Relaxed structures from a DFT study of H2O adsorbed on Mo(110) precovered with 6.2 I per nm²

They can include metastable forms and reference structures, such as a clean host or a free molecule. Learned potentials proposed many of the starting structures, and made any amorphous part.

A slab (H2I7Mo64O), relaxed in rev-vdW-DF2 with the first 32 atoms held:
74
Lattice="10.9074 0 0 -3.6358 10.2836 0 0 0 25" pbc="T T F"
Mo 0 0 6
Mo 2.727 0 6
Mo 5.454 0 6
Mo 8.181 0 6
Mo -0.909 2.571 6
Mo 1.818 2.571 6
Mo 4.545 2.571 6
Mo 7.272 2.571 6
Mo -1.818 5.142 6
Mo 0.909 5.142 6
Mo 3.636 5.142 6
Mo 6.363 5.142 6
Mo -2.727 7.713 6
Mo 0 7.713 6
Mo 2.727 7.713 6
Mo 5.454 7.713 6
Mo 0.909 1.285 8.226
Mo 3.636 1.285 8.226
Mo 6.363 1.285 8.226
Mo 9.089 1.285 8.226
Mo 0 3.856 8.226
Mo 2.727 3.856 8.226
Mo 5.454 3.856 8.226
Mo 8.181 3.856 8.226
Mo -0.909 6.427 8.226
Mo 1.818 6.427 8.226
Mo 4.545 6.427 8.226
Mo 7.272 6.427 8.226
Mo -1.818 8.998 8.226
Mo 0.909 8.998 8.226
Mo 3.636 8.998 8.226
Mo 6.363 8.998 8.226
Mo 8.159 0.014 10.416
Mo -0.906 2.565 10.44
Mo 2.731 7.714 10.446
Mo 5.447 0.018 10.468
Mo 1.823 2.568 10.473
Mo 4.545 2.568 10.495
Mo 7.252 2.571 10.467
Mo 3.64 5.138 10.473
Mo 6.378 5.134 10.46
Mo 9.084 5.143 10.469
Mo 0.892 5.152 10.454
Mo 0.002 7.716 10.466
Mo 5.47 7.701 10.466
Mo 8.176 7.722 10.46
Mo -3.621 10.275 10.462
Mo -0.897 10.274 10.457
Mo -0.957 6.459 12.546
Mo 6.282 9.054 12.531
Mo 0.965 1.258 12.579
Mo 9.105 1.314 12.606
Mo 8.218 3.814 12.557
Mo 2.654 3.909 12.57
Mo 4.589 6.384 12.581
Mo 0.94 8.985 12.567
Mo 3.61 8.978 12.609
Mo 3.631 1.282 12.74
Mo 6.411 1.252 12.655
Mo -0.009 3.84 12.737
Mo 5.449 3.864 12.743
Mo 1.83 6.44 12.737
Mo -1.82 9.005 12.726
Mo 7.261 6.418 12.757
O 6.614 1.117 14.972
I -0.363 1.889 14.985
I 3.686 3.175 14.994
I 7.205 4.546 15
I 0.133 5.685 14.966
I 3.553 7.412 14.986
I 7.366 8.308 14.957
H 7.51 0.745 15.12
I -0.021 9.664 15.085
H 5.975 0.43 15.278

A slab (H2I7Mo64O), relaxed in rev-vdW-DF2 with the first 32 atoms held:
74
Lattice="10.9074 0 0 -3.6358 10.2836 0 0 0 25" pbc="T T F"
Mo 0 0 6
Mo 2.727 0 6
Mo 5.454 0 6
Mo 8.181 0 6
Mo -0.909 2.571 6
Mo 1.818 2.571 6
Mo 4.545 2.571 6
Mo 7.272 2.571 6
Mo -1.818 5.142 6
Mo 0.909 5.142 6
Mo 3.636 5.142 6
Mo 6.363 5.142 6
Mo -2.727 7.713 6
Mo 0 7.713 6
Mo 2.727 7.713 6
Mo 5.454 7.713 6
Mo 0.909 1.285 8.226
Mo 3.636 1.285 8.226
Mo 6.363 1.285 8.226
Mo 9.089 1.285 8.226
Mo 0 3.856 8.226
Mo 2.727 3.856 8.226
Mo 5.454 3.856 8.226
Mo 8.181 3.856 8.226
Mo -0.909 6.427 8.226
Mo 1.818 6.427 8.226
Mo 4.545 6.427 8.226
Mo 7.272 6.427 8.226
Mo -1.818 8.998 8.226
Mo 0.909 8.998 8.226
Mo 3.636 8.998 8.226
Mo 6.363 8.998 8.226
Mo -0.905 2.574 10.448
Mo 0.887 5.157 10.414
Mo 2.725 7.708 10.448
Mo 8.164 0.012 10.452
Mo 1.83 2.56 10.464
Mo 4.539 2.575 10.464
Mo 7.273 2.574 10.467
Mo 3.65 5.134 10.464
Mo 6.376 5.132 10.456
Mo -1.823 5.157 10.464
Mo -2.721 7.709 10.499
Mo -0.015 7.712 10.464
Mo 5.456 7.712 10.472
Mo -3.634 10.282 10.472
Mo -0.895 10.274 10.456
Mo 1.816 10.281 10.467
Mo 6.319 1.317 12.547
Mo 2.646 3.913 12.53
Mo 0.958 1.238 12.578
Mo -0.025 3.839 12.612
Mo 8.207 3.847 12.568
Mo 4.605 6.397 12.578
Mo 1.826 6.457 12.612
Mo 0.927 8.976 12.568
Mo 6.289 9.05 12.57
Mo 3.627 1.282 12.731
Mo 9.099 1.297 12.74
Mo 5.454 3.866 12.731
Mo -0.846 6.382 12.655
Mo 7.264 6.428 12.727
Mo -1.821 9.005 12.727
Mo 3.628 8.986 12.74
O -0.643 6.24 14.918
I 7.407 0.547 14.967
I -0.083 2.273 14.972
I 3.726 3.15 14.953
I 3.283 7.032 14.972
I 7.293 8.34 15.015
I 7.246 4.523 15.088
I -0.031 9.657 15.088
H -1.458 5.842 15.303
H -0.545 7.141 15.303

A slab (H2I7Mo64O), relaxed in rev-vdW-DF2 with the first 32 atoms held:
74
Lattice="10.9074 0 0 -3.6358 10.2836 0 0 0 25" pbc="T T F"
Mo 0 0 6
Mo 2.727 0 6
Mo 5.454 0 6
Mo 8.181 0 6
Mo -0.909 2.571 6
Mo 1.818 2.571 6
Mo 4.545 2.571 6
Mo 7.272 2.571 6
Mo -1.818 5.142 6
Mo 0.909 5.142 6
Mo 3.636 5.142 6
Mo 6.363 5.142 6
Mo -2.727 7.713 6
Mo 0 7.713 6
Mo 2.727 7.713 6
Mo 5.454 7.713 6
Mo 0.909 1.285 8.226
Mo 3.636 1.285 8.226
Mo 6.363 1.285 8.226
Mo 9.089 1.285 8.226
Mo 0 3.856 8.226
Mo 2.727 3.856 8.226
Mo 5.454 3.856 8.226
Mo 8.181 3.856 8.226
Mo -0.909 6.427 8.226
Mo 1.818 6.427 8.226
Mo 4.545 6.427 8.226
Mo 7.272 6.427 8.226
Mo -1.818 8.998 8.226
Mo 0.909 8.998 8.226
Mo 3.636 8.998 8.226
Mo 6.363 8.998 8.226
Mo 0.002 0.011 10.438
Mo 3.635 5.126 10.434
Mo 2.746 7.712 10.425
Mo 8.163 7.715 10.427
Mo -0.899 2.559 10.457
Mo 1.816 2.57 10.469
Mo 4.533 2.581 10.458
Mo 7.27 2.573 10.459
Mo -1.815 5.15 10.483
Mo 0.91 5.148 10.454
Mo 6.371 5.146 10.487
Mo 0 7.713 10.479
Mo 5.454 7.713 10.454
Mo -0.911 10.278 10.454
Mo 1.816 10.278 10.482
Mo 4.535 10.279 10.487
Mo 4.478 6.452 12.546
Mo 0.929 1.262 12.564
Mo 6.313 1.344 12.572
Mo 8.238 3.796 12.568
Mo 2.706 3.879 12.559
Mo 1.838 6.41 12.64
Mo -1.007 6.477 12.581
Mo 1.008 8.949 12.574
Mo -1.838 9.016 12.647
Mo 6.43 8.969 12.553
Mo 3.625 1.286 12.735
Mo 9.076 1.29 12.717
Mo 0.008 3.857 12.743
Mo 5.472 3.856 12.733
Mo 7.261 6.406 12.758
Mo 3.647 9.019 12.761
I 0.366 5.783 14.945
I 5.409 7.718 14.862
I -0.334 9.651 14.948
I -0.148 1.964 15.001
I 3.766 3.176 14.998
I 7.358 4.585 15.028
I 7.13 0.552 15.06
H -2.324 7.579 16.011
O 8.219 7.462 16.909
H -2.378 8.243 17.395

A slab (H2I7Mo64O), relaxed in rev-vdW-DF2 with the first 32 atoms held:
74
Lattice="10.9074 0 0 -3.6358 10.2836 0 0 0 25" pbc="T T F"
Mo 0 0 6
Mo 2.727 0 6
Mo 5.454 0 6
Mo 8.181 0 6
Mo -0.909 2.571 6
Mo 1.818 2.571 6
Mo 4.545 2.571 6
Mo 7.272 2.571 6
Mo -1.818 5.142 6
Mo 0.909 5.142 6
Mo 3.636 5.142 6
Mo 6.363 5.142 6
Mo -2.727 7.713 6
Mo 0 7.713 6
Mo 2.727 7.713 6
Mo 5.454 7.713 6
Mo 0.909 1.285 8.226
Mo 3.636 1.285 8.226
Mo 6.363 1.285 8.226
Mo 9.089 1.285 8.226
Mo 0 3.856 8.226
Mo 2.727 3.856 8.226
Mo 5.454 3.856 8.226
Mo 8.181 3.856 8.226
Mo -0.909 6.427 8.226
Mo 1.818 6.427 8.226
Mo 4.545 6.427 8.226
Mo 7.272 6.427 8.226
Mo -1.818 8.998 8.226
Mo 0.909 8.998 8.226
Mo 3.636 8.998 8.226
Mo 6.363 8.998 8.226
Mo 0.002 0.011 10.438
Mo 3.635 5.126 10.434
Mo 2.746 7.712 10.425
Mo 8.163 7.715 10.427
Mo -0.899 2.559 10.458
Mo 1.816 2.57 10.469
Mo 4.533 2.581 10.458
Mo 7.27 2.573 10.459
Mo -1.815 5.15 10.484
Mo 0.91 5.148 10.454
Mo 6.371 5.146 10.487
Mo 0 7.713 10.479
Mo 5.454 7.713 10.454
Mo -0.911 10.278 10.454
Mo 1.816 10.278 10.482
Mo 4.535 10.279 10.488
Mo 4.477 6.452 12.545
Mo 0.929 1.262 12.564
Mo 6.313 1.345 12.572
Mo 8.238 3.796 12.568
Mo 2.706 3.879 12.56
Mo 1.838 6.41 12.64
Mo -1.007 6.477 12.581
Mo 1.008 8.949 12.574
Mo -1.838 9.016 12.647
Mo 6.43 8.969 12.553
Mo 3.625 1.286 12.736
Mo 9.076 1.29 12.717
Mo 0.008 3.857 12.743
Mo 5.471 3.856 12.733
Mo 7.261 6.407 12.758
Mo 3.647 9.019 12.761
I 0.366 5.784 14.945
I 5.403 7.718 14.862
I -0.334 9.652 14.948
I -0.147 1.964 15.001
I 3.767 3.177 14.998
I 7.359 4.587 15.028
I 7.13 0.555 15.06
H -2.337 7.585 16.003
O 8.207 7.475 16.902
H -2.416 8.277 17.372
